{"formula": "Mg6SeTe5", "sg": "No. 12", "xc": "r2SCAN meta-GGA", "remark": "doubtful", "hole effective mass mh* harmonically averaged over directions [m0]": 0.352}
{"formula": "SnTe3Th", "sg": "No. 11", "xc": "MS1", "hole effective mass mh* harmonically averaged over directions [m0]": 0.186}
{"formula": "BaNbSbO6", "sg": "P312", "xc": "HLE17", "hole effective mass mh* harmonically averaged over directions [m0]": 2.721, "median energy of optical excitations [eV]": 8.085}
{"formula": "GeInNaS4", "sg": "No. 82", "xc": "TASK", "remark": "doubtful", "hole effective mass mh* harmonically averaged over directions [m0]": 2.244}